DD-PBE0 on HSE06 geometries run on monoclinic ZrO2 (P21/c), W on Zr's site, charge 0, spin 1, about C1 symmetry, nucleus: Zr with 7 O at 2.06 to 2.26 Å, 3.45 Å from the atom with the most spin (remark: not checked against measurements) finished: e²qQ/h (⁹¹Zr) = -22.5 MHz